## β-silicon nitride, P(N), charge +1, spin 1/2, on the N site with 3 Si at a mean 1.73 Å, about C3h symmetry, nucleus: N with 3 Si at 1.76 Å, 2.78 Å from the atom with the most spin, mean of 2 alike
PBEsol on HSE06 geometries results
remark: this charge is never the stable one
isotropic ¹⁴N hyperfine coupling a: 14.4 MHz
axial ¹⁴N hyperfine coupling b (A∥ = a + 2b): 6.28 MHz
quadrupole coupling eQVzz/h of ¹⁴N: -1.47 MHz
net spin on the atom (in its Voronoi cell): 0.124 electrons